rhombohedral In$_2$B$_3$As$_2$Sb$_3$ [#160]
functional: HSE06
volume: 21.7 Å3/atom